First-principles data

According to PBEsol, Ga₄AlP₅ in I4̄m2, no. 119 has a static εr of 12.

At the PBE level, SnGe₃S₂Te₂ in Pm, no. 6 (remark: doubtful) shows a static εr of 106.

At the PBE level, KTlTiF₆ in P3m1, no. 156 shows a static εr of 20.

At the PBE level, spinel CdIn₂O₄ (remark: doubtful) shows a static εr of 12.

At the PBE level, WSO6 in R-3 shows a static εr of 128.

At the LDA level, LiZnP in F4̄3m, no. 216 (remark: doubtful) shows a static εr of 15. In experiments on it, the static permittivity is 9.6 (zincblende).

At the PBE level, Li4ZnCd3P4 in P-43m (remark: doubtful) shows a static εr of 19.

According to PBEsol, Be₄Se₃S in P4̄3m, no. 215 has a static εr of 8.